PBEsol gives the (001) surface of Sn$_{4}$RhSm$_{4}$ (C2/m) a surface energy of 1.00 J/m².
r2SCAN+rVV10 gives the (100) surface of Y$_{3}$NTe$_{3}$ (Pnma) a surface energy of 0.32 J/m².
r2SCAN predicts that the (02$\bar{1}$) surface of Zr$_{5}$Mg$_{2}$O$_{12}$ (P1) has a surface energy of 1.11 J/m².
r2SCAN+rVV10 predicts that the (10-10) surface of Ba4Ag2As2SeS (P-3m1) has a surface energy of 0.70 J/m².